Calculated properties

| formula | space group | case | method | calculated band gap Eg [eV] | observed |
|---|---|---|---|---|---|
| CuInC2O6 | R-3 | at 3 GPa | HSE06 hybrid DFT | 2.10 | - |
| Ca2TiSiO6 | #123 | uniaxially strained by +1% along [110] | GW (G0W0@PBE) | 3.71 | - |
| K2HF | #123 | (110) plane strained biaxially by +2% | GW (G0W0@PBE) | 6.83 | - |
| YLuSi2O7 | C2 | -1.6% uniaxial strain along [001] | DFT (PBEsol) | 4.65 | - |
| Hf3V2S2Se8 | P3m1 | +1.6% uniaxial strain along [1-100] | PBE+D3(BJ) | 0.00 | - |
| Pb2Pd | #139 | - | vdW-DF-C09 | 0.00 | Pb2Pd (C16, I4/mcm): band gap 0 eV (a metal, no gap) |
| Li7TaO6 | #146 | uniaxially strained by +1.5% along [1-100] | DFT (PBE) | 4.45 | - |
| AgPF4 | Cmmm | - | DFT (PBEsol) | 1.06 | - |
| BeBrCl | Ima2 | +2% uniaxial strain along [001] | HSE06@PBE | 7.01 | - |
| Ag2AuCl3 | #164 | - | DFT-LDA | 0.00 | - |
| Hg4Ga4SSe7 | #156 | - | DFT-LDA | 0.00 | - |
| GeSb2Te4 | #160 | - | DFT-LDA | 0.19 | - |